Computed values

Crystal & System & Functional & Remark & In 1s binding energy shift in the initial-state approximation, relative to the In mean in the pristine film [eV] & Initial-state In 1s core-level shift (CLS) from the same atom's binding energy in the pristine structure [eV] \\
\hline
amorphous InGaZnO4 (cooled at 270 K/ps) & In atom (bonded to 5 O; 2.20 Å from the defect) at an O vacancy holding one H (charge -1; as H on metal; the missing O was bonded to 1 In, 1 Ga and 2 Zn; nearest metals Ga at 1.9 Å, In at 2.2 Å, Zn at 2.2 Å, Zn at 2.7 Å and Zn at 3.6 Å) & r2SCAN meta-GGA & not checked against measurements; a learned potential made the glass; it may ionize in a larger cell; metals trap two of the electrons, and in HSE06 such forms are almost never as stable as charge +1; without the cell's charged background, about 0.2 eV higher per unit of positive charge; with the core hole its sign may differ & 0.31 & 0.16 \\